First-principles data

[PBE] ordered Sn₀.₁₂₅Si₀.₃₇₅Ge₀.₅ (Cm, #8): minimum distance from Si to its nearest neighbors = 2.401 Å, distance from Si to its farthest first-shell neighbor = 2.503 Å